Simulation summary

InGa2Al5N8 in C222
functional: PBEsol+D3(BJ)
calculated largest gap near EF: 2.580 eV
calculated occupied-unoccupied gap: 2.580 eV

Y₂Mo₂Ge₂C in C2/m
functional: DFT-HSE06
remark: doubtful: it includes the strain energy of another functional's geometry
E_f: -0.65 eV atom⁻¹

Sr₂AlNbO₆ in Fm3̄m, palladium-for-niobium substitution (PdNb), 1/4 substitution
functional: DFT-r2SCAN
a-axis lattice constant: 7.772 angstrom
average distance from the dopant site to its 6 nearest neighbors: 1.979 angstrom
atomic volume change ΔΩ/Ω0: -0.578 %

(010)-oriented Ti₃TaW₄ surface in Cmm2, slab thickness = 9.0 Å
functional: DFT-PBEsol
surface energy γ: 2.77 J/m2

Y₂IrGe in P2₁/m
functional: DFT-r2SCAN
volume per atom: 22.4 Å3/atom

(101̄0)-oriented MnSn surface in P6/mmm, slab thickness = 16.9 Å
functional: DFT-r2SCAN
average distance from each atom to its closest neighbor: 2.695 angstrom
film thickness measured between the outermost atomic centers: 16.02 angstrom
min. internuclear distance: 2.602 angstrom

Be₅Zn₅S₈Te₂ in Cm, copper-for-zinc substitution (CuZn) (site 3 of 5), 1/10 substitution
functional: r²SCAN+D4
remark: doubtful
net spin magnetization integrated over the cell: 0.249 μ_B
highest spin moment of any atom: 0.038 μ_B

CrPd₅P in P4/mmm, arsenic-for-phosphorus substitution (AsP), 1/4 substitution
functional: DFT-PBEsol
density of electronic states g(E) within roughly 0.4 eV on either side of the Fermi level: 0.708 states/eV per atom
spin polarization near EF: 72.34 %
net spin magnetization integrated over the cell: 13.38 μ_B
highest spin moment of any atom: 3.122 μ_B

Sr₃PdP₄ in Immm, barium-for-strontium substitution (BaSr) (8-fold site), 1/12 substitution
functional: DFT-r2SCAN
density of electronic states g(E) within roughly 0.4 eV on either side of the Fermi level: 0.260 states/eV per atom

cubic Y₂O₃, cadmium-for-yttrium substitution (CdY) (site 1 of 2), 1/16 substitution
functional: HSE03
calculated largest gap near EF: 4.508 eV
calculated occupied-unoccupied gap: 0.000 eV
net spin magnetization integrated over the cell: 1 μ_B
highest spin moment of any atom: 0.144 μ_B
observed: undoped Y2O3 (Ia-3): band gap 5.6 eV (approximate)

(112̄0)-oriented Ir₂CoPt surface in R3m, slab thickness = 5.4 Å
functional: HISS
total magnetic moment per atom: 1.08 μB per atom

Zr3NbC2N2 in P-6m2, neutral C vacancy, 32-atom cell, from the pure elements
functional: PET-OMat-S (machine-learned potential)
formation energy E_f: 0.80 eV

FeCo₃Ni₃ in P6₃/m
functional: DFT-HSE06
remark: doubtful: the cells may be in different spin or electronic states, so their differences needn't come from the stated change
density of electronic states g(E) within roughly 0.4 eV on either side of the Fermi level: 0.435 states/eV per atom
spin polarization near EF: -51.95 %
highest spin moment of any atom: 3.268 μ_B

Zr₃TiNi₄In₂Sb₂ in C2
functional: DFT-r2SCAN
remark: doubtful
CBM effective mass: 0.59 m_0

(110)-oriented WAl surface in Fd3̄m, slab thickness = 8.8 Å
functional: DFT-r2SCAN
work function Φ: 4.72 eV

Sn₃Ge₂Si₃ in P3m1
functional: DFT-PBEsol
density of electronic states g(E) within roughly 0.4 eV on either side of the Fermi level: 0.185 states/eV per atom